{"formula": "Si(100)-(2×1), with one H on each dimer atom", "case": "SiH3(NSi2H6) adsorbed, 1.18 nm² cell", "xc": "transition-state theory on optB88-vdW//r2SCAN+rVV10", "remark": "not checked against measurements", "log10 of the first-order rate constant for molecular desorption in s⁻¹ at 150 °C": 11.3, "log10 of the first-order rate constant for molecular desorption in s⁻¹ at 250 °C": 12.4}
{"formula": "dissociation of adsorbed SiCl2F into SiClF* and Cl* on Si-terminated NiSi2(111)", "xc": "optB88-vdW//rev-vdW-DF2", "remark": "not checked against measurements", "ΔrE for separately adsorbed species [eV]": 0.14}